Crystal  System  Theory  Remark  Thermodynamic threshold (T = 0 K) [eV]
the gas-phase dissociative ionization e⁻ + SiF(OMe)3 → SiF(OMe)2 + OCH3⁺ (rearranged) + 2 e⁻  -  r2SCAN-D4//ωB97X-D3(BJ)  not checked against measurements  12.42
gas-phase dissociative electron attachment e⁻ + MoCp(CO)3 → Mo(CO)3⁻ + Cp  -  B2GP-PLYP-D3(BJ)//ωB97X-D3(BJ)  not checked against measurements  2.71
the gas-phase ion-pair formation e⁻ + As2H4 → AsH2AsH⁺ + H⁻ + e⁻  parent molecule: diarsane  CCSD(T)//ωB97X-D3(BJ)  not checked against measurements  10.35
the gas-phase dissociative ionization e⁻ + RuCp → Ru⁺ + Cp + 2 e⁻  -  PBE0-D3(BJ)//ωB97X-D3(BJ)  not checked against measurements; an atom's spin-orbit lowering may be too small  10.39
gas-phase dissociative electron attachment e⁻ + Nb(NtBu)H → NbH⁻ + NtBu  -  PBE0-D3(BJ)//ωB97X-D3(BJ)  not checked against measurements; a ground state's spin is unsure  4.70
the gas-phase dissociative ionization e⁻ + InMe2(CH2Ph) → InMe2⁺ + CH2Ph + 2 e⁻  -  r2SCAN-D4//ωB97X-D3(BJ)  not checked against measurements  7.86
gas-phase ion-pair formation e⁻ + GeMe(NH2)2 → GeMe(NH2)⁺ + NH2⁻ + e⁻  -  CCSD(T)//ωB97X-D3(BJ)  not checked against measurements  9.38
dissociative electron capture by gaseous GeOCl2 to give GeOCl⁻ and atomic chlorine  -  B2GP-PLYP-D3(BJ)//ωB97X-D3(BJ)  not checked against measurements  -0.20
gas-phase dissociative ionization e⁻ + PtMe → Pt + CH3⁺ + 2 e⁻  -  CCSD(T)//ωB97X-D3(BJ)  not checked against measurements; a ground state's spin is unsure  12.78
gas-phase ion-pair formation e⁻ + IrCp → Ir⁻ + Cp⁺ + e⁻  -  CCSD(T)//ωB97X-D3(BJ)  not checked against measurements  9.77
dissociative electron ionisation of an isolated RuF6 molecule giving neutral RuF5, F⁺ and 2 outgoing electrons  -  PBE0-D3(BJ)//ωB97X-D3(BJ)  not checked against measurements  19.13
the gas-phase ion-pair formation e⁻ + NiBr(NH2) → NiBr⁺ + NH2⁻ + e⁻  -  CCSD(T)//ωB97X-D3(BJ)  not checked against measurements; a ground state's spin is unsure  11.47
dissociative electron ionisation of an isolated C6F14 molecule giving neutral CF3CFCF2CF2CF2CF3, F⁺ and 2 outgoing electrons  parent molecule: perfluorohexane  r2SCAN-D4//ωB97X-D3(BJ)  -  22.26
the gas-phase dissociative ionization e⁻ + PMe2(NHMe) → PMe2⁺ + NHMe + 2 e⁻  -  r2SCAN-D4//ωB97X-D3(BJ)  not checked against measurements  10.93
gas-phase dissociative ionization e⁻ + SiI(NMe2) → Si(NMe2)⁺ + I + 2 e⁻  -  B2GP-PLYP-D3(BJ)//ωB97X-D3(BJ)  not checked against measurements  9.36
dissociative electron capture by gaseous Al(O)H to give AlH⁻ and atomic oxygen  -  PBE0-D3(BJ)//ωB97X-D3(BJ)  not checked against measurements  4.70
OH⁻ + TiF3 fragmentation channel in DEA to gaseous TiF3(OH)  -  CCSD(T)//ωB97X-D3(BJ)  not checked against measurements  2.88
gas-phase dissociative ionization e⁻ + InMe2(O2CH) → InMe2⁺ + O2CH + 2 e⁻  -  ωB97M-V//ωB97X-D3(BJ)  not checked against measurements  10.55
gas-phase dissociative ionization e⁻ + IrCp(PMe3) → IrCp⁺ + PMe3 + 2 e⁻  -  B2GP-PLYP-D3(BJ)//ωB97X-D3(BJ)  not checked against measurements  9.48
gas-phase dissociative ionization e⁻ + WCp(NO) → W(NO)⁺ + Cp + 2 e⁻  -  PBE0-D3(BJ)//ωB97X-D3(BJ)  not checked against measurements; a ground state's spin is unsure  12.25
the gas-phase dissociative electron attachment e⁻ + Ti(NH3) → Ti⁻ + NH3  -  r2SCAN-D4//ωB97X-D3(BJ)  not checked against measurements  0.13
dissociative electron ionisation of an isolated RuBr3 molecule giving neutral RuBr2, Br⁺ and 2 outgoing electrons  -  r2SCAN-D4//ωB97X-D3(BJ)  not checked against measurements  14.20
the gas-phase dissociative electron attachment e⁻ + Et2O → CH3CH2OCH2 + CH3⁻  parent molecule: diethyl ether  PBE0-D3(BJ)//ωB97X-D3(BJ)  not checked against measurements  3.64
gas-phase dissociative ionization e⁻ + In(vinyl)3 → In(vinyl)2⁺ + C2H3 + 2 e⁻  -  r2SCAN-D4//ωB97X-D3(BJ)  not checked against measurements  8.78
gas-phase dissociative ionization e⁻ + GaCl2(StBu) → GaCl2 + StBu⁺ (rearranged) + 2 e⁻  -  B2GP-PLYP-D3(BJ)//ωB97X-D3(BJ)  not checked against measurements  9.74
dissociative electron capture by gaseous SiF3(NH3) to form atomic fluorine and SiF2(NH3)⁻ (a loose cluster of fragments)  -  CCSD(T)//ωB97X-D3(BJ)  not checked against measurements  4.39
gas-phase dissociative electron attachment e⁻ + SiI(NMe2)3 → Si(NMe2)3⁻ + I  -  B2GP-PLYP-D3(BJ)//ωB97X-D3(BJ)  not checked against measurements  2.68
electron-induced dipolar dissociation of gaseous RhF2 into F⁻ and RhF⁺  -  r2SCAN-D4//ωB97X-D3(BJ)  not checked against measurements  10.33
gas-phase dissociative electron attachment e⁻ + HfCpMe2 → HfCpMe + CH3⁻  -  CCSD(T)//ωB97X-D3(BJ)  not checked against measurements  3.02
OH⁻ + BO fragmentation channel in DEA to gaseous BO(OH)  -  B2GP-PLYP-D3(BJ)//ωB97X-D3(BJ)  not checked against measurements  4.35
the gas-phase dissociative electron attachment e⁻ + ZnCl2(C2H4) → ZnCl(C2H4)⁻ (as loosely held pieces) + Cl  -  CCSD(T)//ωB97X-D3(BJ)  not checked against measurements  2.51
gas-phase dissociative ionization e⁻ + GaCl3(NHMe2) → GaCl2(NHMe2) + Cl⁺ + 2 e⁻  -  r2SCAN-D4//ωB97X-D3(BJ)  not checked against measurements  17.49